DFT results

We ran PBEsol on Sr<sub>2</sub>H<sub>2</sub>BrCl [P4mm, no. 99] and found that its modulus of rigidity (Hill average) is 22.75 GPa, its Hill-averaged Young's modulus is 57.27 GPa, its highest Γ-point phonon frequency of the simulation cell is 957.9 cm^-1, its energy relative to the composition-weighted average of SrHCl and SrHBr in their P4/nmm forms is 6.262 meV atom⁻¹, its ν (Hill average) is 0.259 and its longitudinal sound velocity v<sub>l</sub> (polycrystalline) is 4.150 km s⁻¹. When In<sub>2</sub>BP<sub>3</sub> [I-4m2, no. 119] is calculated with PBE+D3, the modulus of rigidity (Hill average) is 39.14 GPa, the Hill-averaged Young's modulus is 101.0 GPa, the elastic modulus C<sub>11</sub> is 135.3 GPa, the elastic modulus C<sub>12</sub> is 32.75 GPa and the elastic modulus C<sub>13</sub> is 59.67 GPa. When K<sub>2</sub>PtBr<sub>4</sub> (potassium tetrabromoplatinate(II)) [P4/mmm, no. 123] is calculated with PET-OMAD-S (machine-learned potential), the modulus of rigidity (Hill average) is 6.79 GPa, the Hill-averaged Young's modulus is 17.07 GPa, the elastic modulus C<sub>11</sub> is 27.09 GPa, the elastic modulus C<sub>12</sub> is 4.58 GPa, the elastic modulus C<sub>13</sub> is 6.15 GPa and the elastic modulus C<sub>33</sub> is 18.60 GPa. When BGaAl<sub>2</sub>N<sub>4</sub> [I-4, no. 82] is calculated with PET-OMat-S (machine-learned potential), the modulus of rigidity (Hill average) is 145.7 GPa, the Hill-averaged Young's modulus is 356.7 GPa, the elastic modulus C<sub>11</sub> is 348.9 GPa, the elastic modulus C<sub>12</sub> is 149.2 GPa, the elastic modulus C<sub>13</sub> is 153.5 GPa and the elastic modulus C<sub>33</sub> is 332.0 GPa. Experiment gives HfC (Fm-3m) a shear modulus of 193 GPa (300 K). Experiment gives HfC (rock salt, Fm-3m) a Young's modulus of 424 GPa. We ran PBEsol on zinc-blende HfC [F-43m] and found that its modulus of rigidity (Hill average) is 22.93 GPa, its Hill-averaged Young's modulus is 65.73 GPa, its elastic modulus C<sub>11</sub> is 170.1 GPa, its elastic modulus C<sub>12</sub> is 160.6 GPa and its elastic modulus C<sub>44</sub> is 55.65 GPa. When HgCdS2 [P3m1] is calculated with PET-MAD-S 1.6 (machine-learned potential), the modulus of rigidity (Hill average) is 13.64 GPa, the Hill-averaged Young's modulus is 37.93 GPa, the elastic modulus C<sub>11</sub> is 77.88 GPa, the elastic modulus C<sub>12</sub> is 51.83 GPa, the elastic modulus C<sub>13</sub> is 42.34 GPa and the elastic modulus C<sub>33</sub> is 87.97 GPa. As measured, Ti0.5Al0.5N (alloy) has a Young's modulus of 450 GPa (film, approximate, sputtered coating, residual stress -1.5 GPa). When TiAlN<sub>2</sub> [P-4m2, no. 115] is calculated with PET-OMAD-S (machine-learned potential), the modulus of rigidity (Hill average) is 79.79 GPa, the Hill-averaged Young's modulus is 210.7 GPa, the elastic modulus C<sub>11</sub> is 329.3 GPa, the elastic modulus C<sub>12</sub> is 94.51 GPa, the elastic modulus C<sub>13</sub> is 159.8 GPa and the elastic modulus C<sub>33</sub> is 269.4 GPa. When Zr<sub>2</sub>VN<sub>3</sub> [P-3m1, no. 164] is calculated with MACE-MPA-0 (machine-learned potential), the modulus of rigidity (Hill average) is 112.6 GPa, the Hill-averaged Young's modulus is 291.3 GPa, the elastic modulus C<sub>11</sub> is 393.4 GPa, the elastic modulus C<sub>12</sub> is 151.5 GPa, the elastic modulus C<sub>13</sub> is 168.0 GPa and the elastic modulus C<sub>33</sub> is 356.8 GPa. We ran PET-OMAD-S (machine-learned potential) on CaLa [P4/mmm, no. 123] and found that its modulus of rigidity (Hill average) is 6.16 GPa, its Hill-averaged Young's modulus is 16.80 GPa, its highest Γ-point phonon frequency of the simulation cell is 180.6 cm^-1, its ν (Hill average) is 0.363, its longitudinal sound velocity v<sub>l</sub> (polycrystalline) is 2.693 km s⁻¹ and its S-wave velocity of the polycrystalline material is 1.248 km s⁻¹. We ran PBEsol on cubic perovskite rubidium magnesium fluoride [Pm-3m, no. 221] and found that its modulus of rigidity (Hill average) is 46.56 GPa, its Hill-averaged Young's modulus is 115.4 GPa, its elastic modulus C<sub>11</sub> is 129.4 GPa, its elastic modulus C<sub>12</sub> is 45.76 GPa, its elastic modulus C<sub>44</sub> is 50.02 GPa and its highest Γ-point phonon frequency of the simulation cell is 456.5 cm^-1. We ran PET-OMAD-S (machine-learned potential) on ordered RbO<sub>3</sub>I<sub>0.5</sub>Br<sub>0.5</sub> [R3m, no. 160] and found that its modulus of rigidity (Hill average) is 13.99 GPa, its Hill-averaged Young's modulus is 34.15 GPa, its elastic modulus C<sub>11</sub> is 45.12 GPa, its elastic modulus C<sub>12</sub> is 12.93 GPa, its elastic modulus C<sub>13</sub> is 11.03 GPa and its elastic modulus C<sub>33</sub> is 28.22 GPa. When La3ZnAg2 [P-3m1] is calculated with PET-OMAD-S (machine-learned potential), the modulus of rigidity (Hill average) is 7.11 GPa, the Hill-averaged Young's modulus is 20.40 GPa, the highest Γ-point phonon frequency of the simulation cell is 111.9 cm^-1, the energy relative to the composition-weighted average of LaZn and LaAg in their Pm-3m forms is 1.683 meV atom⁻¹, the ν (Hill average) is 0.435 and the longitudinal sound velocity v<sub>l</sub> (polycrystalline) is 2.899 km s⁻¹. We ran PBEsol on In<sub>3</sub>P<sub>2</sub>As [I-4m2, no. 119] and found that its modulus of rigidity (Hill average) is 30.32 GPa, its Hill-averaged Young's modulus is 78.32 GPa, its elastic modulus C<sub>11</sub> is 109.9 GPa, its elastic modulus C<sub>12</sub> is 28.55 GPa and its elastic modulus C<sub>13</sub> is 49.48 GPa. In experiments on FeS2 (Pa-3) at ambient pressure, the C12 is 32 GPa (single crystal, x-ray thermal diffuse scattering). In experiments on FeS2 (pyrite, Pa-3) at ambient pressure, the shear modulus is 125.8 GPa, the Young's modulus is 286.8 GPa (298 K, average value), the C11 is 381.8 GPa (single crystal, 298 K) and the C44 is 109.4 GPa (single crystal, 298 K). We ran PBEsol on pyrite iron disulfide (at 5 GPa) and found that its modulus of rigidity (Hill average) is 161.9 GPa, its Hill-averaged Young's modulus is 385.1 GPa, its elastic modulus C<sub>11</sub> is 499.6 GPa, its elastic modulus C<sub>12</sub> is 59.76 GPa and its elastic modulus C<sub>44</sub> is 131.7 GPa. We ran PET-MAD-S 1.6 (machine-learned potential) on ScInN2 [P-4m2] and found that its modulus of rigidity (Hill average) is 49.24 GPa, its Hill-averaged Young's modulus is 131.8 GPa, its elastic modulus C<sub>11</sub> is 230.6 GPa, its elastic modulus C<sub>12</sub> is 61.48 GPa, its elastic modulus C<sub>13</sub> is 116.5 GPa and its elastic modulus C<sub>33</sub> is 168.3 GPa. When YAg<sub>2</sub>In [Fm-3m, no. 225] is calculated with PET-OMAD-S (machine-learned potential), the modulus of rigidity (Hill average) is 25.76 GPa, the Hill-averaged Young's modulus is 69.97 GPa, the elastic modulus C<sub>11</sub> is 98.43 GPa, the elastic modulus C<sub>12</sub> is 74.11 GPa, the elastic modulus C<sub>44</sub> is 42.34 GPa and the ν (Hill average) is 0.358. We ran PBEsol on ordered Ga<sub>0.25</sub>Al<sub>0.75</sub>N [I-42m, no. 121] and found that its modulus of rigidity (Hill average) is 115.8 GPa, its Hill-averaged Young's modulus is 290.8 GPa, its elastic modulus C<sub>11</sub> is 283.4 GPa, its elastic modulus C<sub>12</sub> is 155.3 GPa and its elastic modulus C<sub>13</sub> is 155.2 GPa. When ordered Mg<sub>2</sub>Sn<sub>0.75</sub>Ge<sub>0.25</sub> [Pm-3m, no. 221] is calculated with PET-OMAD-S (machine-learned potential), the modulus of rigidity (Hill average) is 25.09 GPa, the Hill-averaged Young's modulus is 62.23 GPa, the highest Γ-point phonon frequency of the simulation cell is 275.0 cm^-1, the energy relative to the composition-weighted average of Mg<sub>2</sub>Ge and Mg<sub>2</sub>Sn in their Fm-3m forms is 9.967 meV atom⁻¹, the ν (Hill average) is 0.240 and the longitudinal sound velocity v<sub>l</sub> (polycrystalline) is 4.567 km s⁻¹. We ran PBEsol on PtS (platinum(II) sulfide) [P4<sub>2</sub>/mmc, no. 131] (-2.25% uniaxial strain along [001]) and found that its modulus of rigidity (Hill average) is 31.15 GPa, its Hill-averaged Young's modulus is 87.61 GPa, its elastic modulus C<sub>11</sub> is 222.4 GPa, its elastic modulus C<sub>12</sub> is 67.77 GPa and its elastic modulus C<sub>13</sub> is 145.8 GPa. We ran PET-OMAD-S (machine-learned potential) on ordered Cs<sub>0.25</sub>Rb<sub>0.75</sub>H [Pm-3m, no. 221] and found that its modulus of rigidity (Hill average) is 8.04 GPa, its Hill-averaged Young's modulus is 18.32 GPa, its highest Γ-point phonon frequency of the simulation cell is 601.7 cm^-1, its energy relative to the composition-weighted average of CsH and RbH in their Fm-3m forms is 7.31 meV atom⁻¹, its ν (Hill average) is 0.139 and its longitudinal sound velocity v<sub>l</sub> (polycrystalline) is 2.539 km s⁻¹. When CdZnS2 [P-4m2] (+2.4% biaxial strain in the (001) plane) is calculated with PBEsol, the modulus of rigidity (Hill average) is 24.03 GPa, the Hill-averaged Young's modulus is 64.22 GPa, the elastic modulus C<sub>11</sub> is 104.8 GPa, the elastic modulus C<sub>12</sub> is 36.74 GPa and the elastic modulus C<sub>13</sub> is 56.90 GPa. We ran PBEsol on Au<sub>2</sub>S (gold(I) sulfide) [Pn-3m, no. 224] and found that its modulus of rigidity (Hill average) is 3.44 GPa, its Hill-averaged Young's modulus is 10.19 GPa, its elastic modulus C<sub>11</sub> is 85.39 GPa, its elastic modulus C<sub>12</sub> is 79.96 GPa and its elastic modulus C<sub>44</sub> is 4.04 GPa. When Rb<sub>4</sub>ClF<sub>3</sub> [Pm-3m, no. 221] is calculated with PBEsol, the modulus of rigidity (Hill average) is 11.70 GPa, the Hill-averaged Young's modulus is 29.94 GPa, the highest Γ-point phonon frequency of the simulation cell is 217.8 cm^-1, the energy relative to the composition-weighted average of RbCl and RbF in their Fm-3m forms is 90.18 meV atom⁻¹, the ν (Hill average) is 0.280 and the longitudinal sound velocity v<sub>l</sub> (polycrystalline) is 3.342 km s⁻¹. We ran PET-OMAD-S (machine-learned potential) on LiAgIn<sub>2</sub>Te<sub>4</sub> [I-4, no. 82] and found that its modulus of rigidity (Hill average) is 14.05 GPa, its Hill-averaged Young's modulus is 36.91 GPa, its highest Γ-point phonon frequency of the simulation cell is 331.0 cm^-1, its energy relative to the composition-weighted average of AgInTe<sub>2</sub> and LiInTe<sub>2</sub> in their I-42d forms is -0.552 meV atom⁻¹, its ν (Hill average) is 0.313 and its longitudinal sound velocity v<sub>l</sub> (polycrystalline) is 3.086 km s⁻¹.